DFT results

CsB₄O₆ (space group P3̄) was studied in DFT (r2SCAN), where its formation energy equals -2.42 eV per atom. the MgAl₂GeP₄(010) surface (space group Pmn2₁) was studied in DFT (r2SCAN), where its γ_surf equals 0.77 J/m2. Cs₇CuPt₄Br₈Cl₁₆ (space group Cm) was studied in HSEsol, where its theoretical energy gap equals 1.94 eV. Within r2SCAN+rVV10, Hg₂SnSe₄ (space group I4̄) is found to have a formation energy of -0.32 eV per atom.